Simulation summary

Q: What does r2SCAN give for a substitutional As impurity at the Ge site (As_Ge) in rutile germanium(IV) oxide [P42/mnm, No. 136] (net charge -1 e)?
A: The Bader charge of O (mean over 6 atoms 2.0 Å from the defect's centre) is -1.26 e, the Bader charge of Ge (mean over 2 atoms 2.9 Å from the defect's centre) is 2.59 e, the Bader charge of O (mean over 4 atoms 3.3 Å from the defect's centre) is -1.29 e and the Bader charge of Ge (mean over 3 atoms 3.4 Å from the defect's centre) is 2.58 e.

Q: What does r2SCAN give for W replacing Ti at the (113) twin boundary of C54-type TiSi2 (solute coverage 1.4 nm⁻², axes a < b < c) (remark: the solute's site lies off the boundary plane)?
A: The shortest W-Si distance is 2.47 Å, the Bader charge of the W solute is -0.02 e and the expansion normal to the boundary, relative to the clean one is 0.01 Å.

Task: estimate the optB88-vdW//r2SCAN+rVV10 result for the reaction MoF6 → MoF5* + F* (with one of the surface's O pulled off it and onto the Mo in the product's settled form) on amorphous Ta2O5 film surface with an areal OH density of 4.7/nm² (supercell area of 1.27 nm²) (remark: r2SCAN+rVV10 missed its lab check on barriers; includes a surface proton's move; one patch of a glass that a learned potential made; the slab has a lower form).
Answer: activation barrier (from the adsorbed state) 0.53 eV

Task: estimate the r2SCAN result for interstitial Co in amorphous Si3N4 (q = 0, cell-to-cell mean) (remark: a learned potential made the glass; charge or spin leaves the guest in some cells; an electronic state is unsure).
Answer: Bader charge of Co (at the transition state of migration) 0.35 e, net spin moment (at the transition state of migration) 1.5 μB, distance from Co to its nearest atom (at the transition state of migration) 1.89 Å and strain energy of the glass (at the transition state of migration) 2.45 eV

Task: estimate the ωB97M-V/C-PCM//B3LYP-D4 result for Si–O bond scission in aqueous Si(OSiH3)2F-OSiH3, a molecular model of SiO2, by H2O with the aid of NH3 (3 additional explicit H₂O, etchant at 1 mol L⁻¹, associative reaction path) (remark: this method missed its lab check; in ωB97M-V/SMD it lies below a neighboring minimum, so is no barrier from that side).
Answer: Gibbs energy of the second transition state relative to the separated reactants (2 H transfers, 25 °C) 58.6 kJ/mol and Gibbs energy of the third transition state relative to the separated reactants (Si-O breaks and H transfer, 25 °C) 56.2 kJ/mol

Q: What does r2SCAN give for Al at the Σ3(111)[1-10] coherent twin boundary in fcc Cu (occupying Cu lattice sites, 3.01 solutes per nm²) (remark: the solute's site lies off the boundary plane)?
A: The shortest Al-Cu distance is 2.53 Å, the Bader charge of the Al solute is 1.74 e and the expansion normal to the boundary, relative to the clean one is 0.04 Å.

Q: What does rev-vdW-DF2 give for SiH3(NEt2) adsorbed on Ru(0001), with a quarter layer of O in hcp hollows (2×2) (intact molecule, surface coverage 0.99 nm^-2) (remark: at best metastable, as a reacted form is lower in r2SCAN+rVV10)?
A: The shortest bond from adsorbate H to surface Ru is 1.74 Å.

Q: What does a collision-limit estimate on r2SCAN-D4//PBE0-D3(BJ) with Lindemann falloff give for the gas-phase reaction Zn(C2H5)I → Zn(C2H5) + I (remark: not checked against measurements)?
A: The log10 of an upper bound on the rate constant in s⁻¹ (300 °C, in 100 Pa of N2) is -13.0.

Task: estimate the BEEF-vdW on rescaled rev-vdW-DF2 geometries result for In substituting for one Mo atom at a depth of 4.4 Å in Mo(110) (remark: the same calculation in rev-vdW-DF2 missed its lab check on pure metals).
Answer: substitution energy (In taken from gaseous InH3 minus 3/2 H2, Mo returned to solid Mo) -0.95 eV

Task: estimate the RPBE at r2SCAN's lattice result for N on O's site next to interstitial H in monoclinic ZrO2 [P21/c] (charge 0, at a 3-fold site of O, C1 symmetry, local vibrational mode: the 2nd highest of 2, a bend or wag of H across its bond to N).
Answer: harmonic wavenumber 851 cm-1

Q: What does scalar-relativistic r2SCAN give for a free pair of neutral strontium and lutetium atoms (lowest state found, φ defined by V(r) = (Z_1Z_2e²/4πε_0r)φ(r)) (remark: not checked against measurements)?
A: The screening function (1.4 Å apart) is 0.00155, the screening function (1.5 Å apart) is 0.00114, the screening function (1.6 Å apart) is 0.000841, the screening function (1.8 Å apart) is 0.000463, the screening function (2 Å apart) is 0.000264 and the screening function (2.2 Å apart) is 0.000145.

Task: estimate the r2SCAN on r2SCAN+rVV10 geometries result for the reaction Mg-O + H2O → Mg-OH + H-O of one molecule with one Mg-O bond in amorphous MgAl2O4 (lowest found in a search over such bonds) (remark: the same calculation in r2SCAN+rVV10 missed its lab check on reaction energies; a learned potential made the glass; the search is unsure in glasses with a metal; includes a lasting rearrangement of the glass).
Answer: reaction energy (from the free gas and the empty glass, negative if favourable) -0.73 eV

Q: What does HSE06 on r2SCAN+rVV10 geometries give for Ni-doped monoclinic HfO2 (P21/c) with Ni on 9.38% of cation sites and charge-compensating vacancies on 4.69% of O sites (zero stress, one Hf29Ni3O61 special quasirandom structure (SQS)) (remark: not checked against measurements)?
A: The highest filled level relative to the polar Pca21 phase's (aligned at the anions) is -0.12 eV and the lowest empty level relative to the polar Pca21 phase's (aligned at the anions) is 0.14 eV.

Task: estimate the r2SCAN+rVV10 result for an O atom (in C2H4O; bonded to C, and to Si of the surface) of reacted MeCHO (turned into C2H5O2 (with OH from the slab, on Si)) on (101) surface of α-cristobalite SiO2 with a single-silanol density of 4.9 nm⁻² (adsorbed at an areal density of 0.61/nm²) (remark: other products may be lower).
Answer: bond length O-C 1.42 Å, bond length O-Si (to the surface) 1.61 Å and height above the adsorbate-free surface's top heavy atom -0.5 Å

Task: estimate the r2SCAN+rVV10 result for a single ruthenium adatom on Ta(110) whose surface layer is a quarter Pt (remark: the added element's arrangement is assumed).
Answer: distance to the nearest Ta atom (at the easiest hop's saddle) 2.29 Å, height above the clean surface's outermost atom (at the easiest hop's saddle) 1.66 Å, Bader charge (at the easiest hop's saddle) -0.61 e and magnitude of its Hirshfeld spin moment (at the easiest hop's saddle) 0.00 μB

Q: What does r2SCAN+rVV10 give for the etch step (*O)(*Si)(*SiH)SiH + H2O2(g) → (*Si)(*SiH)SiH(OH) + *OOH (H2O2 breaking the Si-O back bond; O inserted in one of its back bonds) on H-terminated Si(100)-(2×1) (one H per dimer atom) (in-plane cell area of 1.18 nm²)?
A: The change in the cell's outward dipole (after the step, with any gaseous product gone, from the surface before the step) is 0.23 e Å.